DFT results

formula	symmetry	expt.	method	remark	magnetic moment per atom [μ_B/atom]
Fe2O3	Cmc2_1	Fe2O3 (γ (spinel structure), Fd-3m): saturation moment per atom = 0.472 μB (1.3 to 4.2 K, ballistic magnetisation)	HSE06	-	0.00
LiSr7GdMg7O16	Pm	-	r2SCAN	the magnetic order is undecided	0.22